DFT results

Task: estimate the HSE06@PBE result for a (110)-oriented surface of tin oxide SnO$_{2}$ (I$\bar{4}$2d) (10.3 Å thick).
Answer: valence band maximum below the vacuum level 9.1 eV
In the lab, SnO2 (P42/mnm) shows an ionisation energy of 7.9 eV (valence band maximum relative to vacuum).